According to r2SCAN+rVV10, tetragonal (P42/nmc) ZrO2 with Al on 12.5% of the cation sites and compensating vacancies on 3.12% of the O sites (clamped to the polar phase's (001) plane at 0% biaxial strain, in its own lowest orientation, one quasi-random Zr28Al4O62 cell) (remark: the tetragonal cell is distorted, and is tetragonal only on average) has an Al effective coordination number of 4.2, an average bond length of Al of 1.821 Å, a Zr effective coordination number of 6.5, an average bond length of Zr of 2.144 Å, an O effective coordination number of 3.0 and an average bond length of O of 2.088 Å.
According to DFT (PBEsol), the band of the antisymmetric Hf-O stretch of OH bonded to two Hf (one mode per cell) at the reacting site before the step O-H* + O-HfCl3* → (O)2HfCl2* + HCl (earlier: HfCl4 binds at O-H and loses Cl as HCl) on amorphous HfO2 with 6.7 OH per nm² (1.2 nm² cell) (remark: not checked against measurements; one small patch, and a learned potential made the glass) has an I_IR per cell (E ⊥ surface) of 18 km/mol.
According to r2SCAN+rVV10//rev-vdW-DF2, Ru(acac)2(CO)2 adsorbed on Ru(0001) precovered with 4.4 C2H5 per nm² (1.59 nm² cell, acac: acetylacetonate) (remark: the same calculation in rev-vdW-DF2 missed its lab check on clean surfaces; the layer rearranges into a higher form than its reference, and a lower one may exist; the search may have missed a lower arrangement of the layer) has an adsorption energy, with more negative values meaning stronger binding of -2.08 eV and a weakening of adsorption relative to the clean surface (positive if weaker) of 1.62 eV.
At the HSE06 hybrid DFT level, cadmium incorporated on the gallium sublattice next to a hydrogen interstitial in cubic gallium(III) phosphide (charge -1, spin 1/2, about C3v symmetry, nucleus: P with 3 Ga at 2.32 to 2.33 Å and 1 Cd at 2.50 Å, 5.6 Å from the atom with the most spin, mean of 3 alike) (remark: this charge is never the stable one) shows a Voronoi spin population of the atom of 0.020 electrons, a net s-electron spin within the atom's projector augmented-wave sphere of 0.002 electrons, a local p-channel spin population (PAW-sphere projection) of 0.006 electrons and an atomic d spin population ρ_d (PAW sphere) of 0.001 electrons.
According to PBEsol on rescaled r2SCAN geometries, a free-standing 1.88 nm thick (110) film of PtAl2 [Fm-3m] (9 atomic layers, 300 K, current along [001]) (remark: not checked against measurements) has a ballistic conductance normalised to width of 18.0 G₀/nm, a ballistic conductance per unit cross-sectional area of 0.742 ×10¹⁵ S/m², a per-area ballistic conductance ratio (G/A)/(G/A)_bulk of 0.805 and a relative conductivity σ/σ_bulk (constant-τ approximation, same τ for both) of 0.584.
According to optB88-vdW//rev-vdW-DF2, an adsorbed H atom on the Al-terminated RuAl(100) surface precovered with 22.3 O atoms/nm² (supercell area of 1.07 nm²) (remark: the same calculation in rev-vdW-DF2 missed its lab check on clean surfaces; the surface itself rearranges; may include a further rebuilding of the surface) has a formation energy w.r.t. H2 gas of 0.04 eV.
According to DD-RSH-CAM, vanadium incorporated on the tantalum sublattice in LiNbO3-type lithium metatantalate (remark: this charge state isn't settled) has a minimum V–O interatomic distance in charge state +4 of 1.63 Å, a Δr(V) from the lattice site, q = +4 of 0.65 Å, a minimum V–O interatomic distance in charge state +3 of 1.66 Å, a Δr(V) from the lattice site, q = +3 of 0.61 Å, a minimum V–O interatomic distance in charge state 0 of 1.70 Å and a Δr(V) from the lattice site, q = 0 of 0.14 Å.
According to BEEF-vdW on rev-vdW-DF2 geometries, an ordered monolayer of the phosphonic acid C11H23O3P (R-PO(OH)2 → RPO3H* + H*, R = undec-10-enyl, H* on a surface anion) on clean rutile SnO2(110) (remark: this kind of calculation missed its lab check; sensitive to the slab's thickness; at one density or more, not every molecule is bonded to the surface; at one density or more, protons moved, so the layer isn't quite the equation's product; at one density or more, a proton has passed between the heads, so the equation gives their average form) has a most stable coverage by energy per molecule (among 2.33, 3.11 and 4.66) of 2.33 molecules/nm².
At the ωB97M-V/SMD//B3LYP-D4 level, the aqueous oxidation of the Si-Si bond of SiH-Si at a corner of a ten-atom cage cut from silicon and capped with H, as on a (111) face (a cluster model of silicon) by H2SO5 (3 additional explicit water molecules, 1 M preassociated etchant, single-step oxidation) (remark: this method missed its lab check) shows a Gibbs free energy of association of the separated reactants into the reactant complex at 25 °C of 27.3 kJ/mol, a free-energy barrier relative to infinitely separated reactants, 2 Si-O bonds form, Si-Si breaks, O-O breaks, 2 H transfers, 25 °C of 141.9 kJ/mol and a product-complex free energy at 25 °C, referenced to the free reactants of -443.6 kJ/mol.
According to r2SCAN with a full core hole, an O atom (neighbours Ga at 1.83 Å (which has 4 O), In at 2.12 Å (6 O), In at 2.18 Å (6 O)) in amorphous In-Ga mixed oxide with a molar In-to-Ga ratio of 2:1 (sample 1, generated by quenching, no defect introduced, smeared by 1 eV, energy axis anchored to the peak position measured for ZnO) (remark: not checked against measurements; a learned potential made the glass) has an absolute height of the 1st of 2 peaks in the oxygen K-edge absorption spectrum of 0.95 Mb and an O K-edge XANES peak height (absolute cross section, 2nd of 2 peaks) of 0.96 Mb.
According to HSE06 hybrid DFT, Y on Hf's site next to a vacancy of O in HfSiO4 [I41/amd] (charge 0, spin 1/2, about Cs symmetry, nucleus: Hf with 8 O at 2.09 to 2.27 Å, 3.64 Å from the atom with the most spin) (remark: this charge is never the stable one; the isotropic part lacks core polarization) has a ¹⁷⁷Hf principal hyperfine coupling constant (smallest in magnitude) of 22.6 MHz, a ¹⁷⁷Hf HFC principal value A_ii (second largest in magnitude) of 22.7 MHz and a hafnium-177 hyperfine interaction tensor eigenvalue farthest from zero of 28.8 MHz.
At the harmonic transition-state theory on optB88-vdW//rev-vdW-DF2 level, SiH3CH3(ads) → SiH2CH3(ads) + H(ads) on Si-terminated tetragonal MoSi2(112), N(CH3)2-precovered at 4.0 nm⁻² (supercell area of 1.24 nm²) (remark: the same calculation in rev-vdW-DF2 missed its lab check on clean surfaces' barriers; the barrier may be too high, as the path starts above the reactants' lowest state; the saddle has no imaginary mode on a rigid slab; the barrier may be too low, as DFT didn't follow the whole path) shows a log10 of the rate constant of the forward reaction in s⁻¹ at 200 °C of -0.7, a log10 of the rate constant of the forward reaction in s⁻¹ at 300 °C of 1.3, a log10 of the rate constant of the forward reaction in s⁻¹ at 400 °C of 2.7, a log10 of the reverse rate coefficient in s⁻¹ per surface site at 300 °C, for unit coverages of the reacting species of 0.0 and a log10(reaction probability per collision from the gas) at 300 °C, site blocking by the layer ignored of -10.6.